First-principles data

amorphous La69Hf26Zr5 oxide | r2SCAN+rVV10 (remark: a learned potential made the glass; this method failed its lab check; its conductivities tend to be low) | κ_AF at room temperature: 0.737 W m⁻¹ K⁻¹ | thermal diffusivity D at room temperature: 0.335 mm²/s
Si0.51B0.36Al0.13O1.755 glass | r2SCAN+rVV10 (remark: a learned potential made the glass; the cells have voids; this method failed its lab check; its conductivities tend to be low) | κ_AF at room temperature: 0.827 W m⁻¹ K⁻¹ | thermal diffusivity D at room temperature: 0.478 mm²/s
Ge49Se23Te28 glass | r2SCAN+rVV10 (remark: a learned potential made the glass; this method failed its lab check; its conductivities tend to be low) | κ_AF at room temperature: 0.183 W m⁻¹ K⁻¹ | thermal diffusivity D at room temperature: 0.131 mm²/s
Hf0.59Al0.29Zr0.12O1.855 glass | r2SCAN+rVV10 (remark: a learned potential made the glass; this method failed its lab check; its conductivities tend to be low) | κ_AF at room temperature: 0.865 W m⁻¹ K⁻¹ | thermal diffusivity D at room temperature: 0.341 mm²/s
As5P10S35Te50 glass | r2SCAN+rVV10 (remark: a learned potential made the glass; this method failed its lab check; its conductivities tend to be low) | κ_AF at room temperature: 0.135 W m⁻¹ K⁻¹ | thermal diffusivity D at room temperature: 0.110 mm²/s
Sn0.65Al0.26Mg0.09O1.78 glass | r2SCAN+rVV10 (remark: a learned potential made the glass; this method failed its lab check; its conductivities tend to be low) | κ_AF at room temperature: 0.877 W m⁻¹ K⁻¹ | thermal diffusivity D at room temperature: 0.348 mm²/s
C0.67B0.28Si0.05 glass (ρ = 2.778 g/cm³) | r2SCAN+rVV10 (remark: a learned potential made the glass; this method failed its lab check; its conductivities tend to be low) | κ_AF at room temperature: 1.76 W m⁻¹ K⁻¹ | thermal diffusivity D at room temperature: 0.776 mm²/s
amorphous Sn72W18Si10 oxide | r2SCAN+rVV10 (remark: a learned potential made the glass; this method failed its lab check; its conductivities tend to be low) | κ_AF at room temperature: 0.639 W m⁻¹ K⁻¹ | thermal diffusivity D at room temperature: 0.286 mm²/s
amorphous Si79Al21 oxynitride with 27% N | r2SCAN+rVV10 (remark: a learned potential made the glass; this method failed its lab check; its conductivities tend to be low) | κ_AF at room temperature: 1.01 W m⁻¹ K⁻¹ | thermal diffusivity D at room temperature: 0.544 mm²/s
amorphous Si51Sr34Al15 oxide | r2SCAN+rVV10 (remark: a learned potential made the glass; this method failed its lab check; its conductivities tend to be low) | κ_AF at room temperature: 0.666 W m⁻¹ K⁻¹ | thermal diffusivity D at room temperature: 0.347 mm²/s
In0.93Si0.07O1.535 glass | r2SCAN+rVV10 (remark: a learned potential made the glass; this method failed its lab check; its conductivities tend to be low) | κ_AF at room temperature: 0.743 W m⁻¹ K⁻¹ | thermal diffusivity D at room temperature: 0.305 mm²/s
Zn0.7Zr0.22In0.08O1.26 glass | r2SCAN+rVV10 (remark: a learned potential made the glass; this method failed its lab check; its conductivities tend to be low) | κ_AF at room temperature: 0.850 W m⁻¹ K⁻¹ | thermal diffusivity D at room temperature: 0.321 mm²/s
As38Ge13Se49 glass | r2SCAN+rVV10 (remark: a learned potential made the glass; this method failed its lab check; its conductivities tend to be low) | κ_AF at room temperature: 0.154 W m⁻¹ K⁻¹ | thermal diffusivity D at room temperature: 0.113 mm²/s
Si0.67B0.21H0.12 glass (ρ = 2.285 g/cm³) | r2SCAN+rVV10 (remark: a learned potential made the glass; this method failed its lab check; its conductivities tend to be low) | κ_AF at room temperature: 0.681 W m⁻¹ K⁻¹ | thermal diffusivity D at room temperature: 0.367 mm²/s
Zn0.5In0.29Ga0.21O1.25 glass | r2SCAN+rVV10 (remark: a learned potential made the glass; this method failed its lab check; its conductivities tend to be low) | κ_AF at room temperature: 0.771 W m⁻¹ K⁻¹ | thermal diffusivity D at room temperature: 0.297 mm²/s
La0.44Hf0.28Sr0.28O1.5 glass | r2SCAN+rVV10 (remark: a learned potential made the glass; this method failed its lab check; its conductivities tend to be low) | κ_AF at room temperature: 0.702 W m⁻¹ K⁻¹ | thermal diffusivity D at room temperature: 0.330 mm²/s